DFT results

With r2SCAN with spin-orbit coupling, we obtain for CsMgSiTe3 (P-31m) a r2SCAN Rashba fraction of the CBM spin texture of 0.00 % and a ΔE_valley (VBM, r2SCAN) of 0.000 meV.

With r2SCAN with spin-orbit coupling, we obtain for Fr2O (R-3m) a r2SCAN Rashba fraction of the CBM spin texture of 0.00 % and a ΔE_valley (VBM, r2SCAN) of 0.000 meV.